Q: What does LDA give for a sheet of BiSb5SeTe8 in Cm, monoclinic (1 layer) (remark: doubtful: it includes the strain energy of another functional's geometry)?
A: The E_f is -0.08 eV atom⁻¹.

Task: estimate the PBEsol result for Na3Sr3AsPSb in P-6, hexagonal.
Answer: E_f -0.83 eV atom⁻¹

Q: What does SevenNet-0 (machine-learned potential) give for LaLuO3 in P3m1, trigonal?
A: The E_f is -3.51 eV atom⁻¹.

Q: What does rev-vdW-DF2 give for TiSn2S2SeTe3 in P1, triclinic?
A: The E_f is -0.48 eV atom⁻¹.

Task: estimate the r2SCAN+rVV10 result for Cs3As in P63cm.
Answer: E_f -0.47 eV atom⁻¹

Q: What does r2SCAN+D3(BJ) give for In2Ga2Se3Te in Pm?
A: The E_f is -0.57 eV atom⁻¹.

Q: What does HSE06 give for Fr6Rb2Cu5Ag3 in Fmmm, orthorhombic?
A: The E_f is 0.35 eV atom⁻¹.

Q: What does PBEsol give for ZrCuSi2 in P4/nmm, tetragonal?
A: The E_f is -0.61 eV atom⁻¹.

Q: What does vdW-DF-cx give for Lu4PdAuCu2 in Pm (remark: doubtful: it includes the strain energy of another functional's geometry)?
A: The E_f is -0.57 eV atom⁻¹.

Q: What does HSE06 give for CaMg6Zn6 in P6/mmm, hexagonal (remark: doubtful: it includes the strain energy of another functional's geometry)?
A: The E_f is -0.11 eV atom⁻¹.

Task: estimate the PBEsol+D3(BJ) result for SnGe2Se6 in C2/c, monoclinic (remark: doubtful: it includes the strain energy of another functional's geometry).
Answer: E_f -0.09 eV atom⁻¹

Task: estimate the AM05 result for CdSiO3 in R-3, rhombohedral.
Answer: E_f -2.13 eV atom⁻¹
Experiment gives CdSiO3 (phase not stated) a formation enthalpy of -271.06 kcal/mol (298 K).